{"compound": "hydroxylated α-cristobalite SiO2(101) (single silanols, 4.9 OH/nm²)", "system": "surface O atom (bonded to Si, and to Hf of the adsorbate; 0.3 Å below the adsorbate-free surface's top heavy atom) beside the adsorbed product of the step Hf-O-H* + LaCp3 → Hf-O-La(C5H5)2* + CpH (earlier: HfCl4 binds at O-H and loses Cl as HCl, then H2O replaces the grafted group's Cl with OH, releasing HCl (three times)), adsorbate coverage of 0.61 per nm²", "method": "r²SCAN on r²SCAN+rVV10 geometries", "remark": "the product may have lower forms", "Q_Bader of O (ground state) [e]": -1.46, "net Bader charge of the core-ionized oxygen atom, core-hole charge included [e]": -0.82}